r²SCAN gives InGeTe₂ (space group R-3m) ((0001) in-plane biaxial strain of +3%) a ρ_0λ within the basal plane of 16.95 10⁻¹⁶ Ω m², a ρ_0λ along c of 13.54 10⁻¹⁶ Ω m², a strain energy per atom of 10.32 meV/atom and an avg. in-plane stress (+ = tension) of 1.864 GPa.
r²SCAN gives AuRh₃ (space group P-6m2) (constrained to the IrRh₃ lattice) a ρ_0λ within the basal plane of 4.824 10⁻¹⁶ Ω m² and a ρ_0λ along c of 5.139 10⁻¹⁶ Ω m².
GGA-PBEsol predicts that InGa2Zn (space group R-3m) (on the lattice of InGa2Al) has a ρ_0λ within the basal plane of 6.370 10⁻¹⁶ Ω m² and a ρ_0λ along c of 6.465 10⁻¹⁶ Ω m².
optB88-vdW gives Ag (space group Fm-3m) ((111) in-plane biaxial strain of +1.5%) a ρ_0λ within the basal plane of 8.826 10⁻¹⁶ Ω m², a ρ_0λ along c of 8.594 10⁻¹⁶ Ω m², a strain energy per atom of 3.969 meV/atom and an avg. in-plane stress (+ = tension) of 2.294 GPa.
r²SCAN gives Ni₃Si (space group I4/mmm) a ρ_0λ within the basal plane of 12.52 10⁻¹⁶ Ω m², a ρ_0λ along c of 5.212 10⁻¹⁶ Ω m² and a relative total energy (Pm-3m phase taken as zero) of 46.56 meV/atom.
r²SCAN gives RuGe (space group R-3m) (on the lattice of PtGe) a ρ_0λ within the basal plane of 7.389 10⁻¹⁶ Ω m² and a ρ_0λ along c of 8.499 10⁻¹⁶ Ω m².
GGA-PBEsol gives V₂Mo₃ (space group R-3m) a ρ_0λ within the basal plane of 7.289 10⁻¹⁶ Ω m², a ρ_0λ along c of 7.694 10⁻¹⁶ Ω m², an isotropic Poisson ratio (VRH) of 0.330, a longitudinal wave velocity of the polycrystalline aggregate of 6.439 km s⁻¹, an isotropic aggregate V_S of 3.242 km s⁻¹ and a Θ_D (elastic) of 445.7 K.
GGA-PBEsol predicts that La₂Pt (space group I4/mcm) has a ρ_0λ within the basal plane of 19.03 10⁻¹⁶ Ω m², a ρ_0λ along c of 12.92 10⁻¹⁶ Ω m², an isotropic Poisson ratio (VRH) of 0.389, a longitudinal wave velocity of the polycrystalline aggregate of 2.856 km s⁻¹, an isotropic aggregate V_S of 1.219 km s⁻¹ and a Θ_D (elastic) of 135.2 K.
GGA-PBEsol gives PtRh₃ (space group P4/mmm) a ρ_0λ within the basal plane of 3.795 10⁻¹⁶ Ω m² and a ρ_0λ along c of 5.087 10⁻¹⁶ Ω m².
r²SCAN gives AuIn₂Sn (space group I-4m2) a ρ_0λ within the basal plane of 8.644 10⁻¹⁶ Ω m² and a ρ_0λ along c of 9.151 10⁻¹⁶ Ω m².
GGA-PBEsol gives CaZrSb (space group P4/nmm) a ρ_0λ within the basal plane of 22.35 10⁻¹⁶ Ω m², a ρ_0λ along c of 444.2 10⁻¹⁶ Ω m², an isotropic Poisson ratio (VRH) of 0.264, a longitudinal wave velocity of the polycrystalline aggregate of 4.566 km s⁻¹, an isotropic aggregate V_S of 2.587 km s⁻¹ and a Θ_D (elastic) of 289.5 K.
GGA-PBEsol predicts that CoPdGe2Si2 (space group R-3m) has a ρ_0λ within the basal plane of 15.77 10⁻¹⁶ Ω m², a ρ_0λ along c of 21.66 10⁻¹⁶ Ω m², an isotropic Poisson ratio (VRH) of 0.393, a longitudinal wave velocity of the polycrystalline aggregate of 5.217 km s⁻¹, an isotropic aggregate V_S of 2.194 km s⁻¹ and a Θ_D (elastic) of 299.3 K.
SG4 predicts that WIr (space group P4/mmm) has a ρ_0λ within the basal plane of 7.501 10⁻¹⁶ Ω m² and a ρ_0λ along c of 9.997 10⁻¹⁶ Ω m².
r²SCAN gives Y₂SiSe (space group P4/mmm) (constrained to the Sc₂SiSe lattice) a ρ_0λ within the basal plane of 30.71 10⁻¹⁶ Ω m² and a ρ_0λ along c of 27.55 10⁻¹⁶ Ω m².
GGA-PBEsol predicts that Ti₂CuAl (space group P4/mmm) has a ρ_0λ within the basal plane of 6.151 10⁻¹⁶ Ω m² and a ρ_0λ along c of 14.06 10⁻¹⁶ Ω m².
GGA-PBEsol predicts that CaRuCoAs₂ (space group I-4m2) has a ρ_0λ within the basal plane of 18.67 10⁻¹⁶ Ω m², a ρ_0λ along c of 11.80 10⁻¹⁶ Ω m², an isotropic Poisson ratio (VRH) of 0.274, a longitudinal wave velocity of the polycrystalline aggregate of 4.085 km s⁻¹, an isotropic aggregate V_S of 2.280 km s⁻¹ and a Θ_D (elastic) of 294.6 K.